DFT results

[PET-OMat-S (machine-learned potential)] BGaNSb (P3m1), (0001) in-plane biaxial strain of +1.2%: energy relative to the unstrained cell = 3.224 meV/atom, mean in-plane stress, positive in tension = 2.717 GPa
[HSE12] AgCu₄Li₅ (Cmmm), -2.25% strain along the [100] axis, no transverse cell relaxation (remark: doubtful): energy relative to the unstrained cell = 1.871 meV/atom
[r2SCAN] Ag₂BGaO₄ (I4̄), (001) in-plane biaxial strain of -0.75%: energy relative to the unstrained cell = 0.499 meV/atom, mean in-plane stress, positive in tension = -0.955 GPa
[r2SCAN] Al₂GaP₃ (Imm2), +2% [100] uniaxial strain: energy relative to the unstrained cell = 3.471 meV/atom, uniaxial stress, positive in tension = 2.730 GPa
[OFR2] HfSiO4 (I41/amd), -1.5% biaxial strain in the (001) plane: energy relative to the unstrained cell = 6.869 meV/atom, mean in-plane stress, positive in tension = -6.816 GPa
[LDA] ordered MgS₀.₅Se₀.₅ (P4̄m2), +1.2% [001] uniaxial strain: energy relative to the unstrained cell = 0.273 meV/atom, uniaxial stress, positive in tension = 0.323 GPa
[r2SCAN] KNaCu2Se2 (P-3m1), -1% biaxial strain in the (0001) plane: energy relative to the unstrained cell = 2.168 meV/atom, mean in-plane stress, positive in tension = -1.612 GPa
[PBEsol] Ca₃S₂SrTe₂ (Cmmm), (001) in-plane biaxial strain of -0.75%: energy relative to the unstrained cell = 0.940 meV/atom, mean in-plane stress, positive in tension = -0.723 GPa
[MEAM (force field)] AlN (P42/mnm), -1% biaxial strain in the (110) plane (remark: doubtful: it relaxed to a cell whose proportions differ from the given one's by over 8%): energy relative to the unstrained cell = 2.663 meV/atom, mean in-plane stress, positive in tension = -3.975 GPa
[r2SCAN] KNbO₃ (Amm2), biaxially strained by +2.4% in the (001) plane, cell otherwise fixed: energy relative to the unstrained cell = 16.49 meV/atom, mean in-plane stress, positive in tension = 7.905 GPa
[GAM] Ga5AlP2As4 (R3), +3.6% uniaxial strain along [1-100]: energy relative to the unstrained cell = 9.654 meV/atom, uniaxial stress, positive in tension = 3.707 GPa
[r2SCAN+SOC] Sn3Pb3S2Se4 (C2), +1% biaxial strain in the (010) plane, other dimensions held: energy relative to the unstrained cell = 1.833 meV/atom, mean in-plane stress, positive in tension = 1.026 GPa
[PBEsol] YSc2InN4 (P4/mmm), -1% biaxial strain in the (001) plane: energy relative to the unstrained cell = 3.302 meV/atom, mean in-plane stress, positive in tension = -4.188 GPa
[r2SCAN] Cu₃Sc₃Se₈Si (P4̄), (001) in-plane biaxial strain of -1.2%: energy relative to the unstrained cell = 0.674 meV/atom, mean in-plane stress, positive in tension = -0.370 GPa
[rVV10] GeSc2Te4 (R-3m), +1% biaxial strain in the (0001) plane: energy relative to the unstrained cell = 1.451 meV/atom, mean in-plane stress, positive in tension = 0.765 GPa
[PET-MAD-S 1.6+D3(BJ) (machine-learned potential)] TeZn (F4̄3m), +4.5% shear deformation between [001] and [110]: energy relative to the unstrained cell = 5.829 meV/atom, shear stress = 1.490 GPa
[PET-OMAD-S (machine-learned potential)] Ga₂Te₅ (I4/m), -1.2% [001] uniaxial strain: energy relative to the unstrained cell = 0.847 meV/atom, uniaxial stress, positive in tension = -0.750 GPa
[PET-OMat-S+D3(BJ) (machine-learned potential)] Be₂GeP₄Sn (I4̄), (001) in-plane biaxial strain of -0.5%: energy relative to the unstrained cell = 0.407 meV/atom, mean in-plane stress, positive in tension = -0.730 GPa
[PET-OMat-S+D3(BJ) (machine-learned potential)] HfO₂ (Pmn2₁), +2.25% shear deformation between [100] and [010]: energy relative to the unstrained cell = 1.549 meV/atom, shear stress = 1.992 GPa
[r2SCAN] C₂InKO₆ (R3̄), (0001) in-plane biaxial strain of +1.6%: energy relative to the unstrained cell = 2.370 meV/atom, mean in-plane stress, positive in tension = 1.803 GPa
[PBEsol+D3(BJ)] 2H-CSi, +2.25% shear deformation between [112̄0] and [11̄00]: energy relative to the unstrained cell = 3.227 meV/atom, shear stress = 4.470 GPa
[LDA] Sn2GeSi (R3m), -1.5% biaxial strain in the (0001) plane: energy relative to the unstrained cell = 5.414 meV/atom, mean in-plane stress, positive in tension = -2.138 GPa
[r2SCAN] ordered MgS₀.₂Se₀.₈ (Immm), +3.6% [010] uniaxial strain: energy relative to the unstrained cell = 7.687 meV/atom, uniaxial stress, positive in tension = 3.286 GPa
[HISS] As₃Ga₂In₄Sb₃ (P3m1), -1% [11̄00] uniaxial strain: energy relative to the unstrained cell = 0.315 meV/atom, uniaxial stress, positive in tension = -0.611 GPa